DFT results

| Crystal | Symmetry | Functional | Result |
|---|---|---|---|
| lanthanum oxyselenide (La₂O₂Se) | I4/mmm | r2SCAN+rVV10 | net spin moment 0.00 μB/atom |
| ZnNiO₂ | P4/mmm | r2SCAN+U+rVV10 | theoretical minimum vertical gap between the valence and conduction bands 2.04 eV |